DFT results

Within DFT-r2SCAN, gallium(III) phosphide is found to have a mean Bader basin volume (Ga) of 14.8 Å³ and a mean Bader basin volume (P) of 25.7 Å³.

Sc2AuGa (Fm-3m) was studied in DFT-r2SCAN, where its nearest neighbours (Sc–Au) equals 2.92 Å and its nearest neighbours (Sc–Ga) equals 2.92 Å.